Calculated properties

* NaAuTe (Cmme): r2SCAN, of the electrons alone, at long wavelengths refractive index 2.512, birefringence 1.050
* Li2AlB4 (R-3m): r2SCAN volume 10.4 Å³/atom
* CuHf2 (I4/mcm): r2SCAN magnetic moment 0.00 μB/atom
* ZnCN2 (Cmc21): HSE06 theoretical least direct gap 5.07 eV